DFT results

formula  symmetry  case  theory  result  experiment
Al3Ru2Ni  Cmmm  -  r2SCAN  crystallographic density D_x 7.41 g/cm^3; decomposition energy (negative if stable) -17 meV per atom; cohesive energy per atom 5.45 eV atom⁻¹; Fermi-level density of states 0.22 per eV per atom  -
PtMg2O4  P4322  -  r2SCAN+rVV10  crystallographic density D_x 6.67 g/cm^3; decomposition energy (negative if stable) -20 meV per atom; cohesive energy per atom 5.06 eV atom⁻¹  -
LaCa4Te5  I4/mmm  -  r2SCAN+rVV10  crystallographic density D_x 4.81 g/cm^3; decomposition energy (negative if stable) 18 meV per atom; cohesive energy per atom 4.45 eV atom⁻¹; Fermi-level density of states 0.19 per eV per atom  -
ZnBaF4  Cmc21  -  r2SCAN+rVV10  crystallographic density D_x 5.32 g/cm^3; decomposition energy (negative if stable) 6 meV per atom; cohesive energy per atom 4.67 eV atom⁻¹  -
MgPt2Se6  C2/m  no spin  r2SCAN  crystallographic density D_x 7.54 g/cm^3; cohesive energy per atom 3.65 eV atom⁻¹; Fermi-level density of states 0.03 per eV per atom  -
Cd3AgSc4  P4/mmm  -  r2SCAN  crystallographic density D_x 6.08 g/cm^3; decomposition energy (negative if stable) 2 meV per atom; cohesive energy per atom 3.08 eV atom⁻¹; Fermi-level density of states 0.79 per eV per atom  -
CaV3O8  P21/m  -  r2SCAN+U  crystallographic density D_x 3.53 g/cm^3; decomposition energy (negative if stable) 21 meV per atom  -
stannite Cu2ZnSiS4  I-42m  -  r2SCAN  crystallographic density D_x 4.05 g/cm^3; decomposition energy (negative if stable) -13 meV per atom; cohesive energy per atom 3.88 eV atom⁻¹  Cu2ZnSiS4 (orthorhombic wurtz-stannite, Pmn21): density 3.97 g/cm³ (calculated from X-ray cell)
CuBi2Se3Cl  C2/m  -  r2SCAN+rVV10  crystallographic density D_x 6.78 g/cm^3; decomposition energy (negative if stable) 40 meV per atom; cohesive energy per atom 3.16 eV atom⁻¹  -
Y4TeS5  C2/m  -  r2SCAN  crystallographic density D_x 3.86 g/cm^3; decomposition energy (negative if stable) 125 meV per atom; cohesive energy per atom 5.52 eV atom⁻¹  -
Al2CaO4  P21/c  -  r2SCAN  crystallographic density D_x 3.00 g/cm^3; decomposition energy (negative if stable) 10 meV per atom; cohesive energy per atom 6.26 eV atom⁻¹  density 2.98 g/cm³
ZrRh6Zn  P4/mmm  -  r2SCAN  crystallographic density D_x 11.10 g/cm^3; decomposition energy (negative if stable) 46 meV per atom; cohesive energy per atom 5.41 eV atom⁻¹; Fermi-level density of states 0.77 per eV per atom  -
TiBaF6  Fm-3m  -  r2SCAN+U+rVV10  crystallographic density D_x 2.81 g/cm^3; decomposition energy (negative if stable) 109 meV per atom  -
Ba2Pd6As5  I4/mmm  -  r2SCAN  crystallographic density D_x 7.77 g/cm^3; decomposition energy (negative if stable) 55 meV per atom; cohesive energy per atom 4.01 eV atom⁻¹; Fermi-level density of states 0.59 per eV per atom  -
Bi3GeS6  Cmc21  -  r2SCAN+rVV10  crystallographic density D_x 5.92 g/cm^3; decomposition energy (negative if stable) 100 meV per atom; cohesive energy per atom 3.35 eV atom⁻¹; Fermi-level density of states 0.42 per eV per atom  -
Cu4Zr3Si4  Immm  -  r2SCAN  crystallographic density D_x 6.51 g/cm^3; decomposition energy (negative if stable) -6 meV per atom; cohesive energy per atom 5.29 eV atom⁻¹; Fermi-level density of states 0.43 per eV per atom  -
ZnTa3N  Cmcm  -  r2SCAN  crystallographic density D_x 14.61 g/cm^3; decomposition energy (negative if stable) 80 meV per atom; cohesive energy per atom 6.60 eV atom⁻¹; Fermi-level density of states 0.34 per eV per atom  -
In6Si2O7  P-3  -  r2SCAN  crystallographic density D_x 4.91 g/cm^3; decomposition energy (negative if stable) 106 meV per atom; cohesive energy per atom 4.64 eV atom⁻¹  -
NiPd2Te2  Ibam  -  r2SCAN  crystallographic density D_x 9.37 g/cm^3; decomposition energy (negative if stable) 21 meV per atom; cohesive energy per atom 3.78 eV atom⁻¹; Fermi-level density of states 0.52 per eV per atom  -
CaY2O2  I4/mmm  -  PBEsol  crystallographic density D_x 3.26 g/cm^3; decomposition energy (negative if stable) 77 meV per atom; Fermi-level density of states 0.73 per eV per atom  -
Zr8ON2  C2/m  -  r2SCAN  crystallographic density D_x 6.66 g/cm^3; decomposition energy (negative if stable) 10 meV per atom; cohesive energy per atom 6.57 eV atom⁻¹; Fermi-level density of states 0.58 per eV per atom  -
GaMg2CuSe4  I-42m  -  r2SCAN  crystallographic density D_x 4.30 g/cm^3; decomposition energy (negative if stable) 30 meV per atom; cohesive energy per atom 3.53 eV atom⁻¹  -
CdPb3Se4  R-3m  -  r2SCAN+rVV10  crystallographic density D_x 8.00 g/cm^3; decomposition energy (negative if stable) 24 meV per atom; cohesive energy per atom 3.34 eV atom⁻¹  -
tetragonal TiPbO3  P4mm  -  r2SCAN+U  crystallographic density D_x 7.60 g/cm^3; decomposition energy (negative if stable) -21 meV per atom  density 7.96 g/cm³
Al4Au3La2Ge  P-4m2  -  r2SCAN  crystallographic density D_x 8.42 g/cm^3; decomposition energy (negative if stable) 0 meV per atom; cohesive energy per atom 4.42 eV atom⁻¹; Fermi-level density of states 0.34 per eV per atom  -
SrAg4Sb2  R-3m  -  r2SCAN+rVV10  crystallographic density D_x 7.84 g/cm^3; decomposition energy (negative if stable) 16 meV per atom; cohesive energy per atom 3.24 eV atom⁻¹; Fermi-level density of states 0.13 per eV per atom  -
ZrCs2Cl4F2  C2/m  -  rev-vdW-DF2  crystallographic density D_x 3.38 g/cm^3; decomposition energy (negative if stable) 24 meV per atom  -
Sn2RbSb2  C2/m  -  r2SCAN+rVV10  crystallographic density D_x 5.45 g/cm^3; decomposition energy (negative if stable) 29 meV per atom; cohesive energy per atom 2.93 eV atom⁻¹; Fermi-level density of states 0.23 per eV per atom  -
HfIr2Zn  Fm-3m  -  r2SCAN  crystallographic density D_x 16.94 g/cm^3; decomposition energy (negative if stable) -45 meV per atom; cohesive energy per atom 6.32 eV atom⁻¹; Fermi-level density of states 0.08 per eV per atom  -
Y6TeO12  R-3  -  r2SCAN+rVV10  crystallographic density D_x 5.54 g/cm^3; decomposition energy (negative if stable) -46 meV per atom; cohesive energy per atom 6.75 eV atom⁻¹  -
chalcopyrite SnMgAs2  -  -  r2SCAN+rVV10  crystallographic density D_x 4.44 g/cm^3; decomposition energy (negative if stable) -24 meV per atom; cohesive energy per atom 3.25 eV atom⁻¹  -
TiPb4O6  Cc  -  r2SCAN  crystallographic density D_x 7.72 g/cm^3; decomposition energy (negative if stable) 101 meV per atom; cohesive energy per atom 4.74 eV atom⁻¹  -